Formula	Symmetry	Case	Theory	Remark	Maximum zone-center phonon frequency (no LO-TO splitting) [1/cm]
CrIrTe	Cmcm	-	HSE06+D3(BJ)	without LO-TO splitting	381
cubic AgAlHfPd	#216	-	DFT-r2SCAN	without LO-TO splitting	226
rhombohedral calcium thioaluminate	#166	-	vdW-DF3-opt2	without LO-TO splitting	574
trigonal NbSSe3W	#156	(0001) biaxial strain, ε = -1.6%	r²SCAN+D3(BJ)	without LO-TO splitting	399
MgCdTe2	Pmn21	-	DFT-r2SCAN	without LO-TO splitting	256
2H-VSe2	P63/mmc	-	r²SCAN+rVV10	without LO-TO splitting	357
cubic Cu4PdSn	#216	-	HSEsol	without LO-TO splitting	335
tetragonal Cu2S4SiSr	#121	(001) in-plane biaxial strain of +3.6%, no out-of-plane cell relaxation	DFT-r2SCAN	without LO-TO splitting	486